{"compound": "ZnRuAs", "space_group": "P4/nmm", "method": "DFT (r2SCAN)", "E_f [eV atom⁻¹]": -0.25}
{"compound": "Zr3PdPt2Zn3In3", "space_group": "Imm2", "method": "PET-OMAD-S (machine-learned potential)", "E_f [eV atom⁻¹]": -0.55}